Formula; Space group; Case; Theory; Quadrupole coupling eQVzz/h of ¹⁷O [MHz]; Net spin on the atom (in its Voronoi cell) [electrons]
MgO; Fm-3m; B on Mg's site next to Li on Mg's site, charge -1, spin 1/2, about Cs symmetry, nucleus: O with 1 B at 1.51 Å, 4 Mg at 2.07 to 2.33 Å and 1 Li at 2.13 Å, 1.51 Å from the atom with the most spin, mean of 2 alike; r2SCAN on HSE06 geometries; -4.54; 0.046
m-HfO2; -; complex of a Mg atom occupying a Hf lattice site and a Cu interstitial defect, charge +2, spin 1/2, about C1 symmetry, nucleus: O with 2 Hf at 2.12 to 2.17 Å and 1 Mg at 2.15 Å, with the most spin; r2SCAN on HSE06 geometries; -12.3; 0.689
beta-Ga2O3; C2/m, no. 12; complex of a C atom occupying an O lattice site and a Si atom occupying a Ga lattice site, charge 0, spin 1/2, on the Ga site with 4 O at a mean 1.84 Å and the O site with 3 Ga at a mean 1.87 Å, about C1 symmetry, nucleus: O with 3 Ga at 1.85 to 1.94 Å, 2.97 Å from the atom with the most spin; r2SCAN on HSE06 geometries; 6.53; 0.031
alpha-Al2O3; R-3c, no. 167; Mn atom occupying an Al lattice site, charge 0, spin 2, about C1 symmetry, nucleus: O with 3 Al at 1.83 to 1.97 Å and 1 Mn at 2.07 Å, 2.07 Å from the atom with the most spin; r2SCAN on HSE06 geometries; 2.37; 0.052